DFT results

When rutile SnO2 is calculated with derived from HSE06, and from the study of self-trapping (r²SCAN, with the carrier's self-interaction removed), with any spin-orbit correction, the calculated bandgap with any SOC correction, minus the depth of the hole polaron level is 1.74 eV.
When the tetragonal YPO4(100) surface is calculated with r²SCAN, the electron affinity χ from a semilocal functional is 1.36 eV and the semilocal ionization energy is 7.96 eV.
We ran r²SCAN on Bi2Ba3O8 (R-3m) and found that its calculated density is 6.59 g/cm^3, its energy relative to competing phases is 99 meV per atom and its cohesive energy is 4.49 eV/atom.
When Ti8YLa7Sb8O48 (P312) is calculated with r²SCANh, the calculated E_gap is 4.4 eV.
We ran r²SCAN on the Hf3SiC2(0001) surface (P6_3/mmc) (slab: large) and found that its CO adsorption energy (r2SCAN) is -3.291 eV.
We ran r²SCANh on BiAl23In8P32 (P-42m) and found that its ΔEf is -0.6 eV/atom.
When NaIrSe2 (P-3m1) is calculated with HSE, the calculated E_gap is 1.8 eV.
When Ga3Ti4C6 (P6_3/mmc) is calculated with r²SCAN, the ΔEf is -0.3 eV/atom.